r2SCAN on HSE06 geometries predicts that interstitial oxygen in periclase (MgO) (defect charge -1, electron spin 1/2, symmetry close to trigonal D3d) (remark: this charge is never the stable one) has a combined contribution of all magnesium atoms to the net spin magnetisation of -0.01 electrons and a combined contribution of all oxygen atoms to the net spin magnetisation of 1.01 electrons.